{"compound": "wurtzite ZnO", "system": "Mo dopant on a Zn site, charge state +4", "method": "r2SCAN meta-GGA", "distance of the molybdenum atom from its nominal lattice position [Å]": 0.04}